Calculated properties

PBE0-D3(BJ)/SMD//B3LYP-D4 with no outer waters gives the aqueous conversion of [Au(C2H3O2)(OH)(H2O)2]⁺ (square planar, singlet, ligand bound by 1 carboxyl O) to [Au(C2H4O2)(OH)2(H2O)]⁺ (square planar, singlet, ligand bound by 1 carboxyl O, protonated at carboxyl O) (balanced by liquid water; ligand, in any protonation state: acetate) (remark: not checked against measurements) a standard free energy change ΔG° at 25 °C of -2.5 kJ/mol.
PBEsol ΔSCF on r2SCAN+rVV10 geometries gives a Hf atom (in C8H25HfN4; bonded to 4 N, and to 2 O of the surface) of reacted Hf(NMe2)4 (turned into C8H25HfN4 (with H from the slab, on In and O)) on In2O3(111) (bixbyite, hydroxylated, bridging OH: 3.4 nm⁻²) (adsorbed at a surface density of 0.56 × 10¹⁴ per cm²) (remark: its lab check passed, but had no case like this; its calibration, in a metal, may not carry over; other products may be lower; less sure for a transition metal in a compound) a BE(Hf 4f7/2) relative to E_vac of the surface prior to adsorption (single-line experimental calibration) of 19.72 eV.
r2SCAN-D4//ωB97X-D3(BJ) predicts that the gas-phase dissociative ionization e⁻ + Sc(NMe2)3 → Sc(NMe2)2 + NMe2⁺ (rearranged) + 2 e⁻ (remark: not checked against measurements) has an Eth (thermochemical, 0 K) of 9.49 eV.
RPBE//r2SCAN+rVV10 gives the reaction NH3(g) → N(surface) + 3/2 H2(g) on Al(100) + 18.9 N/nm² (adsorbed on the bare surface) (1.27 nm^2 surface supercell) (remark: r2SCAN+rVV10 missed its lab check; a rebuilt layer, which a real surface needn't reach) an integral reaction energy at this coverage, averaged from zero coverage of -0.90 eV.
PBEsol predicts that an isolated Bi adatom on Hf(0001) (remark: the same calculation in r2SCAN+rVV10 missed its lab check on metal adatoms) has an adatom adsorption energy, E_ads = E(slab+atom) − E(slab) − E(atom) of -4.288 eV.
r2SCAN predicts that TaC [Fm-3m] (in shear on (110) along [1-10], other stresses relaxed) has a linear-elastic shear modulus of 335 GPa.
HSE06 gives the Ga-Ga pair (Ga_Al–Ga_Al) in sapphire (Al2O3) (charge +1, spin 1/2, about C1 symmetry, nucleus: Al with 6 O at 1.85 to 1.97 Å, 3.31 Å from the atom with the most spin) (remark: the isotropic part lacks core polarization) a principal ²⁷Al hyperfine coupling of smallest magnitude of -6.57 MHz, an intermediate-magnitude principal value of the ²⁷Al hyperfine tensor of -8.02 MHz and a ²⁷Al principal hyperfine constant Aii (largest in magnitude) of -8.52 MHz.
transition-state theory on rev-vdW-DF2 with r2SCAN+rVV10's prefactor predicts that a single Cl adatom on unpassivated W-terminated WC(0001) (remark: the same calculation in r2SCAN+rVV10 missed its lab check on barriers) has a surface-diffusion hop rate per path, lowest-barrier direction, 25 °C of 160 s⁻¹, a surface-diffusion hop rate per path, lowest-barrier direction, 100 °C of 22000 s⁻¹, a surface-diffusion hop rate per path, lowest-barrier direction, 250 °C of 6.2e+06 s⁻¹ and a surface-diffusion hop rate per path, lowest-barrier direction, 400 °C of 1.4e+08 s⁻¹.
r2SCAN gives an O atom (bonded to 4 In; 2.73 Å from the defect) at interstitial H (charge -1; as a hydroxyl; nearest metals Zn at 2.4 Å, Zn at 2.4 Å, In at 2.6 Å, In at 2.7 Å and Zn at 2.7 Å) in a-In-Zn-O (cation ratio In:Zn = 1:2) (remark: such values missed their lab check; a learned potential made the glass; it may ionize in a larger cell; metals trap two of the electrons, and in HSE06 such forms are almost never as stable as charge +1; includes a lasting rearrangement of the glass) a ¹⁷O quadrupole coupling constant (C_Q) of -3.31 MHz and an asymmetry ηQ of the quadrupole coupling tensor of 0.14.
PBEsol predicts that diffusion of the Se_P-V_P complex in zinc-blende GaP [F-43m, no. 216] (path: the lowest for long-range travel, charge -2) (remark: a rival form or path lies close; not checked against measurements) has a ΔP_min, lowest principal value of the transition-state elastic dipole tensor less the orientational average of the ground-state one (P > 0 for expansion) of -17.8 eV, a ΔP2 (ΔP1 ≤ ΔP2 ≤ ΔP3), principal values of the saddle-point elastic dipole minus the orientation-averaged ground-state dipole, positive = expansive of 7.9 eV and a max. principal value of the migration dipole tensor, transition state minus orientational average of the ground state (> 0 for expansion) of 9.5 eV.
PBE0-D3(BJ)/SMD//B3LYP-D4 predicts that aqueous-phase rupture of the Si–O linkage by the HF2⁻ ion in hafnium silicate modeled as the cluster SiF3-OHf(OH)3 (plus 3 explicit H2O, etchant conc. 1 M, proceeding associatively on a path other than the lowest found) (remark: this method missed its lab check; the metal has fewer neighbors than in many solids, so may react far more easily than its film; the metal may hold too few waters; forms with a further bridge, which can be much lower, were left out) has a ΔG‡ at 25 °C (maximum rise in G from the reactants or any prior minimum) of 51.5 kJ/mol.
r2SCAN+rVV10 gives the band of the symmetric C-H stretch of CH3 bonded to three Ru (3 modes per cell) at the reacting site after the step AlMe2* → AlMe* + Me* (earlier: AlMe3 monomer dissociates at its bond to Me) on uncovered (0001) face of ruthenium (supercell cross-section 1.0 nm²) (remark: such values missed their lab check in r2SCAN+rVV10; one Me had left the Al atom beforehand, which the equation doesn't show; the product may have lower forms) an intensity-weighted band center in the harmonic approximation of 2770 cm⁻¹, a Morse-estimated fundamental ν01 of 2624 cm⁻¹ and a harmonic frequency with H replaced by D of 1987 cm⁻¹.